## (001) SmMoO$_4$Br surface (space group C2/m, No. 12)
band alignment in G0W0 (on r²SCAN's bands) results
remark: 4f levels left out
G₀W₀ ionisation potential (IP): 8.75 eV

## margarosanite (Ca$_2$PbSi$_3$O$_9$), (001)-oriented surface
band alignment in G0W0 (on r²SCAN's bands) results
G₀W₀ ionisation potential (IP): 8.26 eV
G0W0 electron affinity of the most stable surface: 1.22 eV

## strontium yttrium oxide (SrY$_2$O$_4$) (space group Pnma, No. 62), (001)-oriented surface, atoms: as cut
G0W0 from r²SCAN, with the vacuum from r²SCAN results
G₀W₀ ionisation potential (IP): 7.88 eV
depth of the G0W0 quasiparticle conduction band edge below the vacuum level: 1.81 eV

## AgZn2AlTe4 (space group I-4), (102) surface
band alignment in G0W0 (on r²SCAN's bands) results
G₀W₀ ionisation potential (IP): 6.13 eV
G0W0 electron affinity of the most stable surface: 3.99 eV

## lithium tantalum fluoride (LiTaF$_6$) (space group R$\bar{3}$, No. 148), (01$\bar{1}$2)-oriented surface
band alignment in G0W0 (on r²SCAN's bands) results
G₀W₀ ionisation potential (IP): 13.35 eV
G0W0 electron affinity of the most stable surface: 2.21 eV

## monoclinic LaTaO4 (space group P21/c), (100) surface
band alignment in G0W0 (on r²SCAN's bands) results
G₀W₀ ionisation potential (IP): 7.31 eV
G0W0 electron affinity of the most stable surface: 1.83 eV

## magnesium aluminum oxide (Mg$_3$Al$_{14}$O$_{24}$) (space group Cm, No. 8), (001)-oriented surface
band alignment in G0W0 (on r²SCAN's bands) results
G₀W₀ ionisation potential (IP): 8.90 eV
G0W0 electron affinity of the most stable surface: 0.86 eV

## (001) LuBi$_2$O$_4$Cl surface (space group P4/mmm, No. 123)
band alignment in G0W0 (on r²SCAN's bands) results
G₀W₀ ionisation potential (IP): 8.00 eV
G0W0 electron affinity of the most stable surface: 4.98 eV

## NdNb2O6F (space group Imma, #74), (110) face
band alignment in G0W0 (on r²SCAN's bands) results
remark: the crystal distorts in a learned potential; 4f levels left out
G₀W₀ ionisation potential (IP): 7.83 eV
depth of the G0W0 quasiparticle conduction band edge below the vacuum level: 3.69 eV
CBM energy above the H⁺/H₂ redox level at pH 7 (G₀W₀): 0.34 eV
OER overpotential χ(O₂) supplied by the G₀W₀ valence band edge at pH 7: 2.58 eV
limiting driving force for water splitting at pH 7 on the most stable surface (G0W0): 0.34 eV

## (11$\bar{2}$0) HgGa$_4$Sb$_4$Te surface (space group R3m, No. 160)
band alignment in G0W0 (on r²SCAN's bands) results
G₀W₀ ionisation potential (IP): 5.20 eV
depth of the G0W0 quasiparticle conduction band edge below the vacuum level: 4.74 eV
CBM energy above the H⁺/H₂ redox level at pH 7 (G₀W₀): -0.72 eV
OER overpotential χ(O₂) supplied by the G₀W₀ valence band edge at pH 7: -0.05 eV
limiting driving force for water splitting at pH 7 on the most stable surface (G0W0): -0.72 eV

## SbSiTe3 (space group R-3, #148), (0001) face
band alignment in G0W0 (on r²SCAN's bands) results
G₀W₀ ionisation potential (IP): 5.13 eV
depth of the G0W0 quasiparticle conduction band edge below the vacuum level: 4.29 eV

## (0001) Ge$_2$As$_2$Te$_5$ surface (space group P$\bar{3}$m1, No. 164)
band alignment in G0W0 (on r²SCAN's bands) results
G₀W₀ ionisation potential (IP): 5.04 eV
G0W0 electron affinity of the most stable surface: 4.62 eV